Calculated properties

Q: What does TASK give for a C vacancy near the interface of SiO2 on 4H-SiC(1-100) (2.1 Å into the 4H-SiC from interface 2, at a site bonded to 4 Si) (remark: one site in one model; the defect moves or rebonds away from this site; the same calculation in HSE06 missed its lab check)?
A: The ε(+2/+1) − E<sub>VBM</sub>, 4H-SiC is 1.37 eV and the ε(+1/0) − E<sub>VBM</sub>, 4H-SiC is 1.90 eV.